First-principles data

Formula, System, Functional, Remark, "Dopant or impurity segregation energy, bulk Al substitutional site as zero (negative if trapped) [eV]"
Hg segregated at the Σ5 (210)[001] symmetric tilt grain boundary in fcc Al, "on an Al site at a distance of 1.3 Å from the grain boundary plane, 1 solute atom per 0.89 nm² of boundary", r2SCAN, this method missed its lab check, -0.53